Simulation summary

Ba2ZnSn7 (space group P-4m2) by r2SCAN meta-GGA → E_f -0.3 eV per atom
SrMoF5 (space group C2/c, No. 15) by r²SCAN+U → E_f -3.4 eV per atom
Sr2RhZn3Sn4 (space group P-4m2, No. 115) by r2SCAN meta-GGA → E_f -0.4 eV per atom
BaInF5 (space group Immm) by r2SCAN meta-GGA → E_f -3.4 eV per atom
K2Pu(BO3)2 (space group R-3m) by r2SCAN meta-GGA → E_f -2.7 eV per atom
KBa2NpO5 (space group Immm, No. 71) by r²SCAN+U → E_f -2.9 eV per atom
Y5Rh2Te2 (space group Cmce, No. 64) by r²SCAN+rVV10 → E_f -1.1 eV per atom
LaNiIrSn2 (space group P4/nmm) by r2SCAN meta-GGA → E_f -0.6 eV per atom
Mn4FeCo10Ge5 (space group R-3m, No. 166) by r2SCAN meta-GGA → E_f -0.3 eV per atom
La2TiVS6 (space group P2_1/c, No. 14) by r2SCAN meta-GGA → E_f -2.0 eV per atom
YScSb2 (space group R-3m) by r²SCAN+rVV10 → E_f -1.3 eV per atom
La8Co2Ir (space group C2/m) by r2SCAN meta-GGA → E_f -0.1 eV per atom
C16H13ClO2S (space group P-1, No. 2) by r²SCAN+rVV10 → E_f -0.1 eV per atom
CdTa(BF4)F6 (space group P2_1/c, No. 14) by r2SCAN meta-GGA → E_f -3.2 eV per atom
BaSrPdF6 (space group Aea2, No. 41) by r2SCAN meta-GGA → E_f -3.3 eV per atom
Ba8Bi5I (space group I-4) by r²SCAN+rVV10 → E_f -1.3 eV per atom
Cu2AuSi (space group Pmmm) by r2SCAN meta-GGA → E_f 0.0 eV per atom
KAg2BiF8 (space group P-1, No. 2) by r2SCAN meta-GGA → E_f -2.0 eV per atom
Tl4Sc3NpSe8 (space group R-3m, No. 166) by r²SCAN+rVV10 → E_f -1.4 eV per atom
Y2AuN (space group Cmcm) by r2SCAN meta-GGA → E_f -1.3 eV per atom
BaMg10Al2 (space group Fmmm) by r2SCAN meta-GGA → E_f -0.1 eV per atom
NbFeGe (space group P-62m, No. 189) by r2SCAN meta-GGA → E_f -0.3 eV per atom
MgCuGa5 (space group P4/mmm, No. 123) by r2SCAN meta-GGA → E_f 0.0 eV per atom
Ce3Si2 (space group P4/mbm, No. 127) by r2SCAN meta-GGA → E_f -0.6 eV per atom